HfNiGe (space group P4/nmm)
functional: MACE-MPA-0 (machine-learned potential)
bulk modulus: 148 GPa

orthorhombic CdCu$_{2}$SiTe$_{4}$ (space group Fmm2)
functional: HSE06
theoretical band gap: 1.33 eV

1T-silicon ditelluride (space group P-3m1), uniaxially strained by +1.2% along [1-100]
functional: rVV10
volume: 28.8 Å³ per atom

tetragonal Cu$_{5}$Ir (space group P4/mmm)
functional: PET-OMAD-S (machine-learned potential)
volume: 11.9 Å³ per atom